DFT results

Within r2SCAN, RbGa<sub>3</sub>O<sub>5</sub> [Pmma, #51] is found to have a cell volume per atom of 12.2 Å³ per atom.